First-principles data

a parallel heterobilayer of ZrSe2 on GaSe with AbbA BcA stacking (bottom-up stacking notation, uppercase anions, strained into a commensurate 1×1 cell) was studied in HSE06 on r2SCAN+rVV10 geometries (remark: not checked against measurements), where its absolute Γ-point VBM position (referenced to the vacuum above) equals -6.142 eV, its fraction of the VBM state localized on layer 1 from the bottom equals 0.00 %, its fraction of the VBM state localized on layer 2 from the bottom equals 100 %, its E_CBM(M) − E_vac (top side) equals -5.036 eV, its layer-resolved CBM weight (layer 1, numbered bottom to top) equals 1 % and its layer-resolved CBM weight (layer 2, numbered bottom to top) equals 99 %.

gas-phase SF6 fragmenting into SF5 and atomic fluorine was studied in r2SCAN-D4//ωB97X-D3(BJ) (remark: not checked against measurements), where its dissociation energy at 0 K equals 4.16 eV.